Calculated properties

| Formula | Space group | Case | Theory | Remark | Result |
|---|---|---|---|---|---|
| rearranged configuration of a-InGaZnO4 with surface OH after HF adsorption at 5.2 molecules/nm² | - | removal of one surface atom as GaF3(g), 1.16 nm² cell | r2SCAN+rVV10 | not checked against measurements; a rebuilt layer, which a real surface needn't reach; an upper bound; one patch of a glass that a learned potential made | E_removal (easiest site found, any ligands from the surface) 4.98 eV |
| amorphous HfO2 surface with OH at an areal density of 6.7 nm⁻² | - | surface Hf atom (bonded to 6 O, and to F of the adsorbate; 3.1 Å below the adsorbate-free surface's top heavy atom) beside intact adsorbed MoF6, coverage 0.84 per nm² | PBEsol ΔSCF on r2SCAN+rVV10 geometries | its lab check passed, but had no case like this; one small patch, and a learned potential made the glass; partly dissociated, with a bond stretched by over 18%; its calibration, in a metal, may not carry over; a bond of the surface opens; less sure for a transition metal in a compound | Hf 4f7/2 binding energy (referenced to the vacuum level of the adsorbate-free surface, calibrated to one measured line) 20.84 eV |
| EI fragmentation pathway MoO + e⁻ → Mo⁺ + O + 2e⁻ (gas phase) | - | - | ωB97M-V//ωB97X-D3(BJ) | not checked against measurements | thermodynamic threshold energy at 0 K 12.08 eV |
| gaseous AsCl3⁺ | - | doublet, cation of: arsenic trichloride | ωB97X-D3(BJ) | - | zero-point energy 0.120 eV |
| a-InGaZnO (In:Ga:Zn = 4:1:1) with one O atom replaced by Cl | - | at an O site originally bonded to Zn at 2.02 Å, In at 2.16 Å, In at 2.16 Å, In at 2.39 Å, Fermi level at the conduction band minimum, against ½Cl2 and ½O2 | HSE06 (relaxed in HSE06) | a learned potential made the glass; not checked against measurements; one site in one model | formation energy of the defect in the +1 charge state 1.14 eV; formation energy of the defect in the -1 charge state 2.93 eV |
| cubic nickel disilicide | Fm-3m, No. 225 | randomly distributed Si vacancies, 2.9 per 100 lattice sites, or 4% of the Si sites | GGA-PBEsol | - | crystallographic density D_x 4.85 g/cm^3; (V − V_perfect)/V_perfect at equal number of lattice sites (uncertainty ≥ 0.5 pp) -1.7 % |
| the reaction CH3CH(C)NCHC* + O* → CH3C(C)NCHC* + OH* on Ni(111) | - | - | r2SCAN+rVV10//rev-vdW-DF2 | not checked against measurements | ΔE_rxn (species adsorbed separately) -0.50 eV |
| bare NiSi(010), in the setting Pnma, whose b is the shortest axis | - | F atom (bonded to Si of the surface) of reacted MoF6 (split into F4Mo (on Ni and Si) and 2 × F (on Si)), coverage 0.89 per nm² | r2SCAN ΔSCF on r2SCAN+rVV10 geometries | its lab check passed, but had no case like this; the thin slab distorts; the surface is metastable, as it has a lower form; other products may be lower | F 1s core-level binding energy (CLBE, Fermi-level reference, aligned to one measured peak) 685.01 eV |
| (Ca, Hf)-codoped w-AlN with Ca on 8.33% and Hf on 8.33% of cation sites | - | (0001) film at -3% biaxial strain, one quasi-random Al40Ca4Hf4N48 cell | r2SCAN+rVV10 | - | effective CN of Al 3.9; mean bond length at Al sites 1.876 angstrom; effective CN of Ca 4.0; mean bond length at Ca sites 2.220 angstrom; effective CN of Hf 4.1; mean bond length at Hf sites 2.030 angstrom |
| gas-phase reaction ScCl2I → ScCl2 + I | - | - | PBE0-D3(BJ) | - | Sc-I bond length to the leaving ligand in the reactant 2.646 angstrom; overall Wiberg-Mayer bond order between the leaving ligand and the rest of the complex 1.00; relaxed bond stiffness (inverse compliance) of the bond being cleaved 151 N/m; sum of Bader atomic charges over the leaving ligand in the reactant -0.62 e; electronic bond dissociation energy without fragment relaxation 383 kJ/mol |
| gas-phase dissociative ionization e⁻ + TiCp(OMe)2 → TiCp(OMe) + OCH3⁺ (rearranged) + 2 e⁻ | - | - | PBE0-D3(BJ)//ωB97X-D3(BJ) | not checked against measurements | thermodynamic threshold energy at 0 K 11.61 eV |
| silicon | - | Ge–vacancy pair, charge -1, spin 3/2, about C3v symmetry, nucleus: Si with 4 Si at 2.36 to 2.37 Å, 2.37 Å from the atom with the most spin, mean of 3 alike | PBEsol on HSE06 geometries | the ground state is unsure; rough, as it's sensitive to the k-mesh; the isotropic part lacks core polarization | ²⁹Si isotropic hyperfine coupling constant -3.43 MHz; axial component b of the ²⁹Si hyperfine tensor (A∥ = a + 2b) -1.34 MHz |
| bare (100) face of TiN | - | C atom (bonded to 3 H and Si; one of 3 alike) of intact adsorbed SiMe3(OEt), coverage 0.86 per nm² | r2SCAN+rVV10 | - | shortest C–H bond 1.09 angstrom; distance from C to its farthest bonded H neighbor 1.10 angstrom; bonded C–Si distance 1.86 angstrom; height above the topmost non-hydrogen atom of the adsorbate-free surface 2.8 angstrom |
| hcp cobalt | P63/mmc, No. 194 | substitutional Cr dopant | GGA-PBEsol | - | local magnetic moment on the solute atom -1.8 μB; ΔM_tot (defective minus pristine cell) -6.0 μB |
| gas-phase dissociative ionization e⁻ + Mo(CO)3(CNMe) → Mo(CO)2(CNMe)⁺ + CO + 2 e⁻ | - | CNMe: methyl isocyanide | r2SCAN-D4//ωB97X-D3(BJ) | not checked against measurements; a ground state's spin is unsure | thermodynamic threshold energy at 0 K 9.04 eV |
| step BCl* + H* → HCl* + B* on the (321) facet of Mo | - | - | rev-vdW-DF2 | this method missed its lab check; only an estimate, as no saddle converged | activation barrier with respect to the separately adsorbed reactants 2.96 eV |
| brookite-type TiO2 in which tellurium replaces 1 of the titanium atoms in 16 formula units | - | stress-free | HSE06 on r2SCAN+rVV10 geometries | the same calculation in r2SCAN+rVV10 missed its lab check; these methods wrongly put other TiO2 phases below rutile; the brookite cell's phonons weren't tested | total-energy difference (this phase minus rutile) -45.4 meV per formula unit |
| amorphous SiO2 with 4.1 OH per nm², carrying the product of O-H* + Ru(EtCp)(dmpd) → O-Ru(EtCp)* + Hdmpd | - | reaction Ru(EtCp)* + H2 → RuH* + EtCpH, 1.45 nm² cell, gas at 10 Pa | transition-state theory on rev-vdW-DF2//r2SCAN+rVV10 | not checked against measurements; a structure isn't fully relaxed; one patch of a glass that a learned potential made; the precursor's own reaction is doubtful; the product can fall back, so it assumes a further step that takes 1 s; the reference surface isn't in its lowest form; the reference surface relaxed to a lower form; the saddle may be that of another motion; the slab has a lower form; with estimated vibrations | log10 of the site-normalised net rate (s⁻¹) at 150 °C, parallel reactions not considered -12.1; log10 of the site-normalised net rate (s⁻¹) at 250 °C, parallel reactions not considered -12.0; log10 of the site-normalised net rate (s⁻¹) at 350 °C, parallel reactions not considered -12.0; log10 of the site-normalised net rate (s⁻¹) at 450 °C, parallel reactions not considered -11.9 |
| GeF2Br⁻ formation by electron attachment to gas-phase GeF3Br with loss of a neutral fluorine atom | - | - | ωB97M-V//ωB97X-D3(BJ) | not checked against measurements | thermodynamic threshold energy at 0 K 1.26 eV |
| reaction CCC(CH3)CO* + O* → CCC(CH2)CO* + OH* on the Ru(10-15) surface | - | - | optB88-vdW//rev-vdW-DF2 | not checked against measurements | ΔE_rxn (species adsorbed separately) 0.41 eV |
| amorphous oxide with a metal composition of In:Ga:Zn = 4:2:3 | - | H atom (neighbours In at 1.81 Å (which has 5 O), Zn at 1.99 Å (4 O); nearest O at 2.52 and 2.71 Å; H at 2.16 Å) at an O vacancy holding two H (charge 0; as two H on metals; the missing O was bonded to 3 In and 1 Zn; nearest metals Zn at 2.1 Å, In at 2.2 Å, In at 2.3 Å, In at 2.5 Å and Zn at 3.1 Å) | LAK on r2SCAN geometries | such values missed their lab check, which had only other elements; a learned potential made the glass | quadrupolar coupling C_Q(²H) 0.058 MHz; quadrupolar asymmetry parameter η_Q 0.07 |
| amorphous In-Ga-Zn oxide (In:Ga:Zn = 3:1:2) | - | O atom (bonded to 2 In, 1 Ga and 1 Zn; to 2 In and 1 Ga without the defect; 2.58 Å from the defect) at an O vacancy holding one H (charge +1; as H on metal; the missing O was bonded to 2 In, 1 Ga and 1 Zn; nearest metals Zn at 1.8 Å, In at 2.0 Å, In at 2.1 Å, Ga at 2.8 Å and Ga at 3.5 Å) | LAK on r2SCAN geometries | such values missed their lab check; a learned potential made the glass | ¹⁷O quadrupole coupling constant (C_Q) 2.80 MHz |
| Mo in place of one Si atom 5.4 Å below the Sc-terminated ScSi(010) surface | - | axes c < a < b | r2SCAN+rVV10 on rescaled rev-vdW-DF2 geometries | the same calculation in rev-vdW-DF2 missed its lab check on pure metals | substitution energy of Mo for Si relative to bulk Mo and bulk Si 3.47 eV |
| Ru_3 cluster on the clean wurtzite ZnO(10-10) surface | - | lowest form found, unreacted with the surface | GGA-PBEsol | the same calculation in r2SCAN+rVV10 missed its lab check; the flat form isn't level | excess energy per atom relative to the bulk metal 3.27 eV; E_b/n relative to isolated gas-phase atoms (positive = bound) 4.50 eV |
| O substituting for one Rh atom 0.7 Å beneath the stepped Rh(211) surface | - | O relaxes off the site | RPBE on rescaled rev-vdW-DF2 geometries | the same calculation in rev-vdW-DF2 missed its lab check on pure metals; metastable, as the impurity lies lower away from the site | O-for-Rh substitutional energy with μ(O) = E(H2O, gas) − E(H2, gas) and μ(Rh) = E(solid Rh) per atom 1.94 eV; segregation energy ΔE_seg referenced to a like site 4.5 Å beneath the surface (negative values favour this site) -1.93 eV |
| reaction C2H2* → 2 CH* on Mo/N-terminated β-Mo2N(001) | - | - | harmonic transition-state theory on r2SCAN+rVV10//rev-vdW-DF2 | the same calculation in rev-vdW-DF2 missed its lab check on barriers | log10 of the forward rate coefficient in s⁻¹ at 200 °C -3.8; log10 of the forward rate coefficient in s⁻¹ at 300 °C -0.8; log10 of the forward rate coefficient in s⁻¹ at 400 °C 1.3; log₁₀(k_−1/s⁻¹), reverse step, per site with θ = 1 for each reacting adsorbate, T = 300 °C -10.9; log10 γ at 300 °C, γ = reaction probability per gas-surface collision 0.0 |
| abstraction reaction RhCl(CO)2 + SiCl3 → Rh(CO)2 + SiCl4 in the gas phase | - | - | ωB97X-D3(BJ) | - | Hirshfeld partial charge on the Rh atom of the first product 0.03 e; length of the newly formed Si–Cl bond in the second product 2.02 angstrom; Si-Cl Mayer BO (bond formed, product 2) 1.25; Hirshfeld partial charge q(Si) in the second product 0.34 e |
| 4H-silicon carbide | - | F interstitial neighboring a F atom occupying a C lattice site, in its lowest form at each charge | HSE | not checked against measurements | defect level E(+1/0) − E_v, hydrostatic strain with ΔV/V₀ = -1.5% 2.650 eV; defect level E(+1/0) − E_v, hydrostatic strain with ΔV/V₀ = +1.5% 2.613 eV; CTL (+1/0) referenced to the valence band edge, -2% in-plane biaxial strain on (001) 2.541 eV; CTL (+1/0) referenced to the valence band edge, +2% in-plane biaxial strain on (001) 2.508 eV; defect level E(+1/0) − E_v in the most stable orientation, uniaxially stressed along [100] to -1% strain 2.596 eV; defect level E(+1/0) − E_v in the most stable orientation, uniaxially stressed along [100] to +1% strain 2.608 eV |
| gas-phase dissociative electron attachment e⁻ + SiMe2(nPr) → SiMe(nPr)⁻ + CH3 | - | - | r2SCAN-D4//ωB97X-D3(BJ) | not checked against measurements | thermodynamic threshold energy at 0 K 2.07 eV |
| substitutional As on the S site in freestanding 1T-PtS2 monolayer | - | - | r2SCAN+rVV10 | a lower bound, as the guest's own compounds aren't counted; not checked against measurements | Pt-rich formation energy for charge state q = 0, with arsenic supplied from solid As 0.76 eV; S-rich formation energy for charge state q = 0, with arsenic supplied from solid As 1.31 eV |
| the aqueous half-reaction [Co(C3H2O4)(H2O)4]⁺ + e⁻ ⇌ [Co(C3H2O4)(H2O)4] | - | ligand, in any protonation state: malonate | PBE0-D3(BJ)/SMD//B3LYP-D4 with 12 explicit outer waters | the method's mean absolute error on like measurements is 0.19 V; a structure keeps a stray imaginary mode | E° vs SHE 1.53 V |
| isolated neutral Cu–Sb diatomic system | - | lowest electronic state found, relative to the separate atoms | scalar-relativistic ωB97M-V | not checked against measurements | interaction energy at a separation of 0.7 Å 683.0 eV; interaction energy at a separation of 0.8 Å 419.4 eV; interaction energy at a separation of 0.9 Å 263.0 eV; interaction energy at a separation of 1 Å 162.8 eV; interaction energy at a separation of 1.1 Å 100.7 eV; interaction energy at a separation of 1.2 Å 62.92 eV |